Crystal, Symmetry, Case, Functional, Result, observed
triclinic MnV2TeO7, P-1, -, r2SCAN meta-GGA, crystallographic density D_x 4.62 g/cm^3; formation energy ΔE_cp relative to the most competing phases 18 meV/atom; E_coh 5.30 eV atom⁻¹, -
tetragonal Pd2NbAl(110), P4/mmm, -, r2SCAN meta-GGA, work function Φ 4.43 eV, -
orthorhombic Na2PdO2, Immm, -, r2SCAN meta-GGA, G 28 GPa; E-modulus 75 GPa, -
orthorhombic Zr2BN, Cmcm, -, r2SCAN meta-GGA, "electrical resistivity of a square nanowire 8 nm wide at 300 K (r2SCAN, with any SOC correction) 41.4 μΩ·cm; r2SCAN Drude scattering time τ of electrons at 300 K, including any SOC correction 10.7 fs; phonon-limited resistivity at 77 K from the Ziman formula (r2SCAN, including any spin-orbit correction) 2.76 μΩ·cm; ħω_p (r2SCAN, incl. any SOC correction) 3.79 eV; d ln ρ_e-ph/dT at T = 300 K (r2SCAN, SOC-corrected where applicable) 0.440 % per K; ratio of the largest to the smallest principal resistivity 1.46", -
orthorhombic HgZn3Se4, Pmn21, "temperature: 300, mass of: Hg, mass: 24.3", "Boltzmann equation in r²SCAN+rVV10, with Hg's mass set to 24.3", "relative coherence contribution to the lattice thermal conductivity at 300 K (BTE, r2SCAN, one element's mass changed) 3.19 %; four-phonon contribution to the total scattering rate of heat-carrying phonons at 300 K with one element's mass modified (BTE, r2SCAN) 23.0 %; κ-weighted median phonon MFP at 300 K with mass substitution on one element (Boltzmann transport, r2SCAN meta-GGA) 119.1 nm; lattice thermal conductivity along the a axis at 300 K from the Boltzmann transport equation in r2SCAN with the atomic mass of one element changed 6.05 W m-1 K-1; κ_L along b at 300 K (r2SCAN, phonon BTE, modified mass for one element) 6.14 W m-1 K-1; r²SCAN Boltzmann transport lattice thermal conductivity κ_lat along c at 300 K with an artificial mass for one element 6.38 W m-1 K-1", -
hexagonal GaP, -, -, HSE06 hybrid DFT, formation energy from the elements -0.51 eV atom⁻¹, "GaP (cubic, F-43m): formation enthalpy -102.5 kJ/mol (298 K)"
monoclinic K3BP2, C2/c, -, r2SCAN meta-GGA, "lattice thermal conductivity along the most conductive direction at 300 K (BTE, r2SCAN) 1.18 W m-1 K-1", -
orthorhombic Ba2ZnAs2, Ibam, -, "derived from AMSET without the carriers' screening of phonons (r²SCAN's bands fitted to HSE06's, with spin-orbit coupling), and from the phonons' Boltzmann equation (r²SCAN+rVV10)", peak n-type ZT at 600 K with the lattice thermal conductivity scaled from 300 K 0.32, -
tetragonal Ti4ZnGa5, P4/m, spin-orbit: if heavy, isotropic Eliashberg theory in r²SCAN, superconducting transition temperature from isotropic Eliashberg theory 0.0 K, -
PbZrO4, P2/c, -, DD-RSH-CAM with spin-orbit coupling, calculated E_gap 4.08 eV, -
trigonal PbSnTeO6, P-31c, -, r2SCAN meta-GGA, calculated E_gap 2.50 eV, -
tetragonal Tl2AlF5, P4/mmm, "gap: HSE06, wavelength: 589, thickness: 500", "r²SCAN with spin-orbit coupling, by independent particles and with the shift to HSE06's gap, at 589 nm", "index of refraction at λ = 589 nm with spin–orbit interaction (if hν is below the direct bandgap) 1.74; optical birefringence at λ = 589 nm (spin-orbit interaction included, provided ħω is below the direct bandgap) 0.053", -
chalcopyrite CuAlSe2, -, -, DD-r²SCANH with spin-orbit coupling, calculated E_gap 2.49 eV, band gap 2.67 eV (direct)
Rb2Sn2O3, R-3m, -, strained cells' stresses (r²SCAN+rVV10), longitudinal elastic modulus (AMSET input) 65 GPa, -
MgTi3N4, Cmmm, -, "r²SCAN+DMFT at 600 K with no U on the anions, paramagnetic, from the conductivity under 0.5 eV", effective plasma frequency ω_p from the DMFT optical spectral weight below 0.5 eV 5.10 eV, -
CuAu-I ordered InGaAs2, P-4m2, -, r²SCAN+rVV10, calculated smallest direct gap 0.35 eV, "Ga0.5In0.5As (alloy, F-43m): band gap 0.72 eV (polycrystal, 300 K, direct, n = 5e16 to 2.5e18 cm-3, photoconductivity)"